First-principles data

polar orthorhombic (Pca21) ZrO2 with Tb on 6.25% of the cation sites and compensating vacancies on 1.56% of the O sites, stress-free, one quasi-random Zr30Tb2O63 cell, uniform polarization reversal with the polar and spacer layers swapping roles by GGA-PBEsol (remark: not checked against measurements) => switching barrier 20.8 meV per formula unit, energy of the reversed state relative to the start, with the dopants left in place 6.9 meV per formula unit, spontaneous polarization (half the charge switched along c) 48.6 μC/cm²
As_W defect in a free-standing 2H-WSe2 monolayer by HSE (remark: such sites, shapes and spins missed their lab check) => net spin moment (charge -1) 0.0 μB, distance from the As atom to its nearest neighbour, Se (charge -1) 2.51 Å, Bader charge of the As atom (charge -1) 0.52 e, net spin moment (charge -2) 1 μB, distance from the As atom to its nearest neighbour, Se (charge -2) 2.53 Å, Bader charge of the As atom (charge -2) 0.56 e
quartz (SiO2) in P3221, K interstitial paired with C replacing Si (K_i–C_Si), most favourable atomic arrangement for each defect charge by HSE (remark: the supercell may bias an open shell's anisotropy; not checked against measurements) => slope of the formation energy with tensile biaxial strain in the (001) plane (charge 0) -146 meV/%, slope of the formation energy with tensile strain under uniaxial stress along [100] (charge 0, minimum over orientations) -78 meV/%, slope of the formation energy with tensile strain under uniaxial stress along [100] (charge 0, maximum over orientations) -57 meV/%
ordered Hf0.5Zr0.5O2 in P21, Mn replacing Hf (Mn_Hf), ordered structure, atoms exchanged with the bulk elements by HSE (remark: a hybrid suits this metal reservoir poorly; not checked against measurements) => formation energy with Fermi level at valence band top (charge -2) 11.19 eV
Ta-N bond breaking at the oxidized surface of tantalum nitride (modeled by the cluster TaO(OH)2-NHTaO(OH)2) by an aqueous F⁻ etchant, 3 additional explicit waters, etchant concentration 1 mol/L, via initial coordination of the entering group to the metal by ωB97M-V/SMD//B3LYP-D4 (remark: this method missed its lab check; the metal has fewer neighbors than in many solids, so may react far more easily than its film; the metal may hold too few waters; ωB97M-V's barriers on metals are below measured ones; forms with a further bridge, which can be much lower, were left out) => continuum solvation part of the Gibbs energy barrier at 25 °C -9.2 kJ/mol, zero-point part of the Gibbs energy barrier at 25 °C -4.5 kJ/mol, thermal enthalpy part of the Gibbs energy barrier at 25 °C -0.3 kJ/mol, entropic (-TΔS) part of the Gibbs energy barrier at 25 °C -0.8 kJ/mol
CdTe (F-43m) with Na on 3.12% of the Cd sites (4.5×10²⁰ cm⁻³), periodic array of neutral dopants, at the undoped r2SCAN+rVV10 lattice, no spin-orbit coupling by LAK on r2SCAN geometries (remark: the same calculation in HSE06 missed its lab check) => theoretical change in the band gap on doping (between the host-like band edges) 0.045 eV
a-InGaZnO (In:Ga:Zn = 3:2:1), Zn atom (bonded to 4 O at 1.93 to 2.02 Å) (the higher in coupling of 2 such), defect-free quenched configuration #7 by r2SCAN with semicore states (remark: such values missed their lab check; a learned potential made the glass) => quadrupole coupling C_Q of ⁶⁷Zn 25.8 MHz
amorphous GaF3, reaction Ga(HCOO)2* + F* → Ga vacancy + GaF(HCOO)2(g) at a top Ga atom (originally bonded to 5 F), A = 1.39 nm² per surface cell by RPBE//r2SCAN+rVV10 (remark: not checked against measurements; one site of one small amorphous model) => desorption energy of the etch product 1.28 eV
amorphous Ga-Zn oxide (Ga:Zn = 5:1), O atom (bonded to 2 Ga and 1 Zn; 3.93 Å from the defect) at interstitial H (charge +1; as a hydroxyl; nearest metals Ga at 2.5 Å, Ga at 2.6 Å, Ga at 2.6 Å, Ga at 2.7 Å and Ga at 3.3 Å) by HSE06 on r2SCAN geometries (remark: such values missed their lab check; a learned potential made the glass; includes a lasting rearrangement of the glass) => quadrupole coupling C_Q of ¹⁷O 6.27 MHz
monoclinic ZrO2, Nb replacing Zr (Nb_Zr), charge 0, spin 1/2, about C1 symmetry, nucleus: Zr with 7 O at 2.05 to 2.28 Å, 3.43 Å from the atom with the most spin by HSE (remark: hardly checked against measurements for such a metal; the isotropic part lacks core polarization) => axial ⁹¹Zr hyperfine coupling b (A∥ = a + 2b) -0.59 MHz
a shorted capacitor of tetragonal (P4mm) PbZr0.5Ti0.5O3 (001) between TiC(001) electrodes, 17 cation planes thick, ending in (Zr,Ti)O2, ordered alloy, rock-salt TiC strained to fit the film, abrupt single-domain model by r2SCAN+rVV10 (remark: not checked against measurements; the electrode is strained by up to 7.7%) => out-of-plane strain in the film's middle (relative to the bulk at the same in-plane lattice) -0.8 %
amorphous In-Zn oxide (In:Zn = 5:1), O atom (bonded to 3 In and 1 Zn; 2.64 Å from the defect) at interstitial H (charge -1; as H on metal; nearest metals Zn at 1.7 Å, In at 2.0 Å, Zn at 2.5 Å, Zn at 3.2 Å and In at 3.3 Å) by r²SCAN (remark: not checked against measurements; a learned potential made the glass; usually not the lowest form at this charge; without the cell's charged background, about 0.2 eV higher per unit of positive charge; with the core hole its sign may differ) => initial-state O 1s binding-energy shift (relative to its element's mean in the defect-free film) -0.14 eV, initial-state O 1s binding-energy shift (relative to the same atom without the defect) -0.15 eV
MgF2 in P42/mnm, rutile-type, [100] uniaxial tension, all other stress components relaxed by GGA-PBEsol (remark: not checked against measurements) => engineering tensile strain at the peak stress 25 %
SiH2Cl2* dissociation to SiH2Cl* + Cl* on the (111) face of Si-terminated NiSi2 carrying 5.2 CH2CHCH2 per nm², lateral cell area: 1.15 nm² by harmonic transition-state theory on optB88-vdW//rev-vdW-DF2 (remark: the same calculation in rev-vdW-DF2 missed its lab check on clean surfaces' barriers; the layer has a lower arrangement that the search missed; the surface itself rearranges; the layer rearranges into a higher form than its reference, and a lower one may exist; the search may have missed a lower arrangement of the layer; the barrier may be too low, as DFT didn't follow the whole path) => log10 of the reaction probability per collision from the gas (300 °C, if the layer doesn't block it) -13.0
first transition state for NH3-assisted hydrolysis of the Si–N bond in the silicon nitride cluster model Si(NH2)2F-N(SiH3)2 in aqueous solution, 3 further explicit waters, etchant at 1 mol/L, associative path; at this point: Si-O forms by B3LYP-D4/C-PCM => Si-N distance (bond to the leaving group) 1.727 Å, magnitude of the imaginary frequency 48 cm-1, Si-O distance (forming bond) 2.756 Å, angle between the forming bond and the bond to the leaving group 81 degrees
(CH3)2NNH2* → CH3N(CH2)NH2* + H* on Mo(110) already carrying 2.7 × 10¹⁴ CH2CHCH2/cm², lateral cell area: 1.12 nm² by harmonic transition-state theory on optB88-vdW//rev-vdW-DF2 (remark: the same calculation in rev-vdW-DF2 missed its lab check on clean surfaces' barriers; any barrier to entering the layer is left out; may be too fast, as any rise to the separated fragments isn't counted) => log10 of the reaction probability per collision from the gas (300 °C, if the layer doesn't block it) -0.2
cubic BN, Ti replacing B (Ti_B), charge 0, spin 1/2, about D2d symmetry, nucleus: N with 4 B at 1.54 to 1.57 Å, 3.99 Å from the atom with the most spin, mean of 8 alike by r2SCAN on HSE06 geometries => quadrupole coupling eQVzz/h of ¹⁴N -0.43 MHz, net spin on the atom (in its Voronoi cell) 0.002 electrons
(2×1)-reconstructed Ge(100) surface with one OH/H pair on every dimer and all OH on the same side of the row, etch step (*Ge)2(*GeH)Ge(OH) + HF(g) → (*Ge)(*GeH)GeF(OH) + *GeH (HF breaking the Ge-Ge back bond), at the Ge (initially O 1.80 Å, Ge 2.44/2.45/2.52 Å) where the 2.44 Å bond breaks, 1.28 nm² cell area by r2SCAN+rVV10 => zero-point correction to the activation barrier (from the adsorbed state) -0.09 eV, zero-point correction to the transition-state energy (relative to the separated reactants) 0.00 eV, zero-point correction to the adsorption energy before reaction 0.09 eV, zero-point correction to the reaction energy (from the separated reactants to the product) 0.02 eV
HF attack in aqueous solution that breaks the Si–Si bond of the silicon model compound Si(OH)3-Si(OH)3, explicit solvation by 3 further H2O, 1 mol dm⁻³ etchant, by an associative mechanism by r2SCAN-D4/SMD//B3LYP-D4 (remark: this method missed its lab check) => Gibbs energy of the reactant complex relative to the separated reactants (25 °C) 10.3 kJ/mol, Gibbs energy of the first transition state relative to the separated reactants (Si-F forms, 25 °C) 44.2 kJ/mol, Gibbs energy of the first intermediate relative to the separated reactants (adduct, 25 °C) 32.0 kJ/mol, Gibbs energy of the second transition state relative to the separated reactants (Si-Si breaks, 25 °C) 79.8 kJ/mol, Gibbs energy of the second intermediate relative to the separated reactants (with the bond broken and a new group on the center, 25 °C) 55.1 kJ/mol, Gibbs energy of the third transition state relative to the separated reactants (2 H transfers, 25 °C) 45.8 kJ/mol
wurtzite GaN in P63mc, vacancy on the Ga sublattice paired with S replacing N (V_Ga–S_N), charge -1, spin 1/2, about C1 symmetry, nucleus: Ga with 4 N at 1.94 to 1.95 Å, 4.73 Å from the atom with the most spin by r2SCAN on HSE06 geometries (remark: the isotropic part lacks core polarization; in a test radical the isotropic part was over 25% off the all-electron value) => isotropic ⁶⁹Ga hyperfine coupling a 5.30 MHz, axial ⁶⁹Ga hyperfine coupling b (A∥ = a + 2b) 2.20 MHz
fluorine-passivated Si(100)-2×1 surface with a single F on every dimer atom, surface Si atom (bonded to 3 Si, and to Si of the adsorbate; 1.5 Å below the adsorbate-free surface's top heavy atom) beside reacted Si2H6 (split into H4Si (with no bond to the surface) and FH2Si (with F from the slab, on Si)), adsorption density 0.85 nm⁻² by PBEsol ΔSCF on r2SCAN+rVV10 geometries (remark: its lab check passed, but had no case like this; other products may be lower) => core-level Si 2p3/2 binding energy (from the vacuum level of the adsorbate-free surface, calibrated to one measured line) 105.56 eV, core-level Si 2p3/2 binding-energy shift (relative to the substrate's own line) -0.07 eV
amorphous ZrSiO4, one Ne atom, at one cell's lowest site, centred 2.81 Å from the nearest atom of the undisturbed glass, closest contact Ne to O 2.83 Å, at rest by r2SCAN+rVV10 (remark: a learned potential made the glass) => Bader charge of Ne -0.02 e, largest displacement of an atom of the glass 0.02 Å, strain energy of the glass 0.00 eV
gas-phase reaction Ti(OH)2Cl2 + H2O → Ti(OH)3Cl + HCl by r2SCAN-D4//ωB97X-D3(BJ) (remark: the same calculation in ωB97M-V missed its lab check on activation energies; the saddle lies below the separated products) => activation enthalpy at 298 K (from separated reactants, singlet path) 12.5 kJ/mol
H interstitial in an amorphous In-Ta mixed oxide (In:Ta = 5:1 by moles of metal), average over sites by DD-PBE0 (remark: a learned potential made the glass; not checked against measurements; in r2SCAN it would probably ionise first at most sites) => lowest single-hop barrier (charge -1, H moves among the metals) 1.00 eV